compound & system & theory & remark & BDE(0 K) [eV] \\
\hline
gas-phase dissociation TiCl(OEt) → Ti(OEt) + Cl & - & B2GP-PLYP-D3(BJ)//ωB97X-D3(BJ) & not checked against measurements; a ground state's spin is unsure & 5.39 \\
gas-phase dissociation SiCl3(OiPr) → SiCl2(OiPr) + Cl & - & B2GP-PLYP-D3(BJ)//ωB97X-D3(BJ) & not checked against measurements & 4.75 \\
WF3(OH) → WF2(OH) + F (gas phase) & - & CCSD(T)//ωB97X-D3(BJ) & not checked against measurements; a ground state's spin is unsure & 5.52 \\
TaCl5 → TaCl4 + Cl (gas phase) & - & PBE0-D3(BJ)//ωB97X-D3(BJ) & not checked against measurements & 3.63 \\
dissociation of gaseous Mo(CO)(PF3) into Mo(PF3) and CO & - & PBE0-D3(BJ)//ωB97X-D3(BJ) & not checked against measurements; a ground state's spin is unsure & 1.95 \\
SeCl(NH2) → Se(NH2) + Cl (gas phase) & - & B2GP-PLYP-D3(BJ)//ωB97X-D3(BJ) & not checked against measurements & 2.48 \\
RuFCl3 → RuFCl2 + Cl (gas phase) & - & PBE0-D3(BJ)//ωB97X-D3(BJ) & not checked against measurements; a ground state's spin is unsure & 2.30 \\
gas-phase dissociation AlMeCl2 → AlCl2 + CH3 & - & PBE0-D3(BJ)//ωB97X-D3(BJ) & not checked against measurements & 3.43 \\
the gas-phase dissociation Si(OMe)3(OPh) → Si(OMe)2(OPh) + OCH3 & - & PBE0-D3(BJ)//ωB97X-D3(BJ) & not checked against measurements & 5.03 \\
GaHFCl → GaHF + Cl (gas phase) & - & ωB97M-V//ωB97X-D3(BJ) & not checked against measurements & 4.33 \\
gas-phase dissociation SiH3CH2SiH2Me → CH3SiH2CH2SiH2 + H & parent molecule: 1,3-disilabutane & B2GP-PLYP-D3(BJ)//ωB97X-D3(BJ) & not checked against measurements & 3.80 \\
SiH3I → SiH2I + H (gas phase) & - & r2SCAN-D4//ωB97X-D3(BJ) & not checked against measurements & 3.60 \\